r²SCAN+rVV10 run on native cobalt oxide, modelled as wurtzite CoO(0001) with 5.7 bridging OH/nm², inhibitor layer of pyridine (bound by pyridine → pyridine*), 1.40 nm² periodic slab, molecular surface concentration 0.7 nm⁻² (remark: this layer may not form) finished: mean interatomic distance of the N-Co bonds to the surface = 2.02 angstrom, mean Bader (QTAIM) charge of a molecule's largest adsorbed fragment = 0.04 e, dipole moment change per cell with respect to the uninhibited surface (positive end outward = positive) = 0.37 e Å